Compound	Symmetry	System	Functional	Remark	Result
SiO2	P6222	+3% [1-100] uniaxial strain	BKS (force field)	-	E(ε) − E(0) 5.274 meV atom⁻¹; uniaxial stress σ (positive in tension) 4.191 GPa
copper indium aluminum telluride Cu2InAlTe4	I-4	uniaxial [110] strain of +2.4%, laterally clamped	LDA	doubtful: it includes the strain energy of another functional's geometry	E(ε) − E(0) 10.73 meV atom⁻¹